monoclinic HfO$_{2}$, pair made of substitutional C on the O site and substitutional Ba on the Hf site (C$_{O}$–Ba$_{Hf}$), charge +1, spin 1/2, on the O site with 3 Hf at a mean 2.08 Å, about C1 symmetry, nucleus: Hf with 7 O at 2.03 to 2.24 Å and 1 C at 2.46 Å, 2.46 Å from the atom with the most spin / hybrid DFT (HSE06) (remark: this charge is never the stable one; the isotropic part lacks core polarization) / principal ¹⁷⁷Hf hyperfine value (smallest in size): -9.92 MHz / principal ¹⁷⁷Hf hyperfine value (middle in size): -15.8 MHz / principal ¹⁷⁷Hf hyperfine value (largest in size): -17.1 MHz